Simulation summary

With HSE06 + spin-orbit coupling, we obtain for hole carriers in B2MgO5Sr in No. 14 (remark: The holes are so heavy that they may hop rather than move in bands, which the calculation assumes) a Seebeck coefficient at 900 K and a carrier concentration of 1e+18 cm⁻³ of 813 μV K⁻¹, a Seebeck coefficient at 900 K and a carrier concentration of 1e+19 cm⁻³ of 615 μV K⁻¹, a Seebeck coefficient at 900 K and a carrier concentration of 1e+20 cm⁻³ of 417 μV K⁻¹ and a Seebeck coefficient at 900 K and a carrier concentration of 1e+21 cm⁻³ of 220 μV K⁻¹. Calculations on SrIrIn2 in Cmcm with r2SCAN yield a ∂P_a/∂T at constant strain at 300 K of 2.5 MPa/K, a b-axis thermal pressure coefficient at 300 K of 2.1 MPa/K and a ∂P_c/∂T at constant strain at 300 K of 2.6 MPa/K. With r2SCAN and HSE06, we obtain for FGd4Na5O16Si4 in No. 82 an electronic contribution to the dielectric constant of 2.92, an ε_ion of 9.09, a real part of the refractive index of 1.71, an optical anisotropy Δn of 0.010, a sub-gap reflectivity R of 0.069 and an electronic dipole polarizability of 34.7 Å³ per formula unit. With r2SCAN, we obtain for dolomite calcium magnesium carbonate in No. 148 a hole polaron coupling constant α of 12 and a Frohlich parameter (electron) of 5.3. Calculations on barite-type calcium sulphate with r2SCAN yield an energy above the ground-state hull of 44 meV/atom, a cohesive energy (E_coh) of 5.08 eV/atom and a calculated density of 3.20 g/cm3. In the lab, CaSO4 (Cmcm) shows a cohesive energy of 2887.8 kJ/mol (298 K, standard enthalpy of atomisation). In the lab, CaSO4 (anhydrite, Cmcm) shows a density of 2.98 g/cm³. Calculations on AgSe2Y in No. 113 with r2SCAN (remark: signs depend on the cell's orientation) yield a nonlinear optical coefficient d14 of -3.45 pm/V. Calculations on hole carriers in O10Si3SrY2 in No. 2 with HSE06 + spin-orbit coupling (remark: The holes are so heavy that they may hop rather than move in bands, which the calculation assumes) yield a Seebeck coefficient at 300 K and a carrier concentration of 1e+18 cm⁻³ of 718 μV K⁻¹, a Seebeck coefficient at 300 K and a carrier concentration of 1e+19 cm⁻³ of 520 μV K⁻¹, a Seebeck coefficient at 300 K and a carrier concentration of 1e+20 cm⁻³ of 321 μV K⁻¹ and a Seebeck coefficient at 300 K and a carrier concentration of 1e+21 cm⁻³ of 121 μV K⁻¹. With r2SCAN, we obtain for gadolinium hafnate in No. 227 a F_vib(50 K) of 58 meV/atom, a F_vib(100 K) of 56 meV/atom, a F_vib(200 K) of 43 meV/atom, a F_vib(298 K) of 22 meV/atom, a F_vib(600 K) of -79 meV/atom and a F_vib(1000 K) of -268 meV/atom. Calculations on Ba3Nb2O18P4 in No. 2 with r2SCAN yield a V/N of 15.2 Å³/atom. With r2SCAN+U, we obtain for Mn3O10Sr4 in No. 64 a high-frequency edge of the phonon DOS of 840 cm^-1, a ⟨ω_ph⟩ of 336 cm^-1, a first-moment Debye temperature of 645 K, a largest phonon band gap of 0 cm^-1, a phonon zero-point energy E_ZP of 62.5 meV/atom and a c_v at 298 K of 0.492 J/(g K). With HSE06 + spin-orbit coupling, we obtain for hole carriers in Ag2CdSeSiTe3 in No. 8 a Seebeck coefficient at 300 K and a carrier concentration of 1e+18 cm⁻³ of 400 μV K⁻¹, a Seebeck coefficient at 300 K and a carrier concentration of 1e+19 cm⁻³ of 221 μV K⁻¹, a Seebeck coefficient at 300 K and a carrier concentration of 1e+20 cm⁻³ of 116 μV K⁻¹ and a Seebeck coefficient at 300 K and a carrier concentration of 1e+21 cm⁻³ of 57 μV K⁻¹. Calculations on GaMgMoO4 in No. 74 (temperature: 300 K) with r2SCAN+U yield an ω at 50% κ_ph accumulation of 77 cm^-1 and an ω at 90% κ_ph accumulation of 165 cm^-1.